Within r2SCAN+rVV10, the reaction O-Zr(NEtMe)3* + H2S → O-Zr(NEtMe)2(SH)* + HNEtMe (co-reactant's ligand exchange; following O-H* + Zr(NEtMe)4 → O-Zr(NEtMe)3* + HNEtMe; the grafted Zr is bonded to one O and one OH of the surface) on OH-terminated α-cristobalite SiO₂(101) with 4.9 OH nm⁻² as single silanols (lateral cell size 1.63 nm²) is found to have a position of the slab's highest filled level on the vacuum scale prior to the reaction step of -4.76 eV, an E_LUMO − E_vac of the slab before reaction of -1.18 eV, a top of the slab's occupied states referenced to vacuum after the step once any gaseous product has left of -5.44 eV and a vacuum-referenced LUMO level of the slab after the step and desorption of any gaseous product of -1.90 eV.